Calculated properties

Crystal & Symmetry & Functional & Magnetic moment per atom [μB per atom] \\
\hline
IrMn2B2 & Cmmm & MGGAC & 1.38 \\